* substitutional O on an As site near the Al2O3/In0.5Ga0.5As(001) interface with As-terminated In0.5Ga0.5As, distance into In0.5Ga0.5As from interface 1 of 4.4 Å, interface 1 being the upper (001) face of In0.5Ga0.5As with As termination, against Al2O3, neighbours 2 Ga + 2 In: hybrid DFT (HSE06) (remark: one site in one model; one charge is only metastable; this method missed its lab check) E_t − E_v (+1/0), In0.5Ga0.5As 0.68 eV, conduction band minimum of In0.5Ga0.5As minus the (+1/0) charge transition level -0.16 eV, (+1/0) charge transition level above the a-Al2O3 VBM 4.74 eV, trap depth below the conduction band of amorphous Al2O3, +1/0 transition 0.69 eV
* As vacancy near the pseudomorphic In0.5Al0.5As/In0.5Ga0.5As(001) interface, d_int = 5.1 Å in In0.5Al0.5As (interface #1), 1NN shell: 2 Al, 2 In: hybrid DFT (HSE06) (remark: one site in one model; one charge is only metastable; the defect moves or rebonds away from this site; not converged with the cell's size; this method missed its lab check) E_t − E_v (-1/-3), In0.5Ga0.5As 1.21 eV, conduction band minimum of In0.5Ga0.5As minus the (-1/-3) charge transition level -0.69 eV, E_t − E_v (-1/-3), In0.5Al0.5As 1.43 eV, conduction band minimum of In0.5Al0.5As minus the (-1/-3) charge transition level -0.09 eV